Simulation summary

When the monoclinic YZrSe3 (010) surface (P21/m, monoclinic) (3.8 Å thick) is calculated with HISS (remark: doubtful: this k-mesh is coarse for a metal), the E_vac − E_VBM is 4.89 eV. We ran r2SCAN+D3(BJ) on a sheet of CuV2F12 (P-1) (2 layers) and found that its E_vac − E_VBM is 8.24 eV. When the point defect I_Se in a sheet of ordered GaSe0.5S0.5 (on 1 of 8 sublattice sites) is calculated with DFT-LDA (remark: doubtful), the E_vac − E_VBM is 4.40 eV. We ran DFT (r2SCAN) on the triclinic LaSeO3F (100) surface (P-1, triclinic) (9.2 Å thick) and found that its E_vac − E_VBM is 7.21 eV. When a sheet of Sb2SSe2 (R-3m) (1 layer) is calculated with HSE06+D3, the E_vac − E_VBM is 5.74 eV. When the fluorite-type RaF2 (110) surface (6.7 Å thick) is calculated with DFT (PBEsol), the E_vac − E_VBM is 6.06 eV. We ran WC on the (11-20) surface of SrCuAs (P63/mmc) (4.2 Å film) and found that its E_vac − E_VBM is 3.20 eV. When the orthorhombic CdHg2S2Se (010) surface (Cmc21, orthorhombic) (10.9 Å thick) is calculated with hybrid DFT (HSE06), the E_vac − E_VBM is 6.11 eV. When the tetragonal ordered Cs0.8K0.2Au (110) surface (P4/mmm, tetragonal) (8.8 Å thick) is calculated with DFT (r2SCAN), the E_vac − E_VBM is 3.54 eV. We ran PBE0@PBE on the anti-CdCl2-type Cs2O (11-20) surface (10.3 Å thick) and found that its E_vac − E_VBM is 3.69 eV. When a two-dimensional crystal of monoclinic CaBiBS4 (C2/m, monoclinic) (2L) is calculated with DFT-LDA, the E_vac − E_VBM is 6.16 eV. We ran DFT (r2SCAN) on the monoclinic RbInP (010) surface (C2/m, monoclinic) (10.4 Å thick) and found that its E_vac − E_VBM is 2.76 eV.